| crystal | space group | method | result |
|---|---|---|---|
| silver chromium oxide (AgCrO4) | Cmcm | HSE | largest unsigned sphere-projected magnetic moment among silver sites 0.47 Bohr magnetons |
| ErAuSn | P63mc | r²SCAN | volume-normalised absorption cross-section of a small spherical particle in water over 400–700 nm 9.6 μm²/μm³; volume-normalised absorption cross-section of a small spherical particle in water over 700–1350 nm 2.6 μm²/μm³ |
| Ta6FeAs2 | P-62m | r²SCAN | fractional change in magnetic moment per fractional change in volume 14.7; bulk modulus B 216 GPa |
| BBe2F2O3Rb | R32 | r2SCAN shifted to the HSE06 gap | threshold energy for direct absorption of 1 per micrometer 8.62 eV; computed onset energy in excess of the band gap Eg 0.68 eV; threshold energy for direct absorption of 10 per micrometer 9.72 eV; direct contribution to the absorption coefficient at 589 nm 0.00 per μm; ideal solar cell efficiency η (thickness L = 0.5 μm, direct absorption) 0.0 % |
| sodium gallium chromium oxide (NaGaCr2O8) | C2/m | r²SCAN | 4s orbital population per Ga atom (occupied states) 0.4; normalized first moment of the occupied Ga 4s projected density of states about the VBM -6.31 eV; 4p orbital population per Ga atom (occupied states) 0.7; normalized first moment of the occupied Ga 4p projected density of states about the VBM -4.39 eV; 3d orbital population per Cr atom (occupied states) 3.9; normalized first moment of the occupied Cr 3d projected density of states about the VBM -3.75 eV |
| Ni-Pd-Cu compound NiPd2Cu3 | P4/mmm | r²SCAN | density of states at the Fermi level 0.47 per eV per atom |
| calcium palladium indium germanide (Ca2Pd4InGe3) | P-4m2 | r²SCAN | absorptive part of the interband relative permittivity at 0.5 eV 93; absorptive part of the interband relative permittivity at 0.75 eV 60; absorptive part of the interband relative permittivity at 1 eV 28; absorptive part of the interband relative permittivity at 1.25 eV 22; absorptive part of the interband relative permittivity at 1.5 eV 18; absorptive part of the interband relative permittivity at 2 eV 12 |
| As2Ni8Sb | C2/m | r²SCAN | density of states at the Fermi level 0.44 per eV per atom |
| BrEu4HN2 | R-3m | HSE | computed bandgap 0.60 eV |
| Y-Cu-Ga compound Y8CuGa2 | C2/m | r²SCAN | elastic tensor component C44 40.1 GPa; elastic tensor component C55 15.7 GPa; elastic tensor component C66 37.5 GPa; elastic tensor component C15 -1.2 GPa; elastic tensor component C25 0.4 GPa; elastic tensor component C35 -4.6 GPa |
| CdInGaTeSe3 | P1 | r2SCAN+rVV10 | 4p orbital population per Se atom (occupied states) 4.6; normalized first moment of the occupied Se 4p projected density of states about the VBM -2.20 eV |
| RbOH·H2O | P21/c | HSE | computed bandgap 6.05 eV |
| Al2AuCoIr2Ti2 | P-4m2 | r²SCAN | maximum ρλ over the transport axes 16.2 ×10⁻¹⁶ Ω m²; spin polarization P of the electric current 8 % |
| Zr-Co-Al compound ZrCoAl | P-62m | r²SCAN | EFG Vzz (Zr) 3.67 ×10²¹ V/m²; EFG asymmetry parameter η at the Zr site 0.66; magnitude of CQ(Zr) 15.6 MHz; frequency of the uppermost Zr NQR line 4.37 MHz; EFG Vzz (Al) 0.94 ×10²¹ V/m²; EFG asymmetry parameter η at the Al site 0.33 |
| Ca3AlTi2Si3O14F | P-1 | r²SCAN | electron effective mass along [010] 0.79 m0; me* (⊥ bc) 8.2 m0 |
| Zr-Ru-Rh compound Zr3Ru2Rh | P4/mmm | r²SCAN | absorptive part of the interband relative permittivity at 0.5 eV 81; absorptive part of the interband relative permittivity at 0.75 eV 44; absorptive part of the interband relative permittivity at 1 eV 29; absorptive part of the interband relative permittivity at 1.25 eV 26; absorptive part of the interband relative permittivity at 1.5 eV 24; absorptive part of the interband relative permittivity at 2 eV 17 |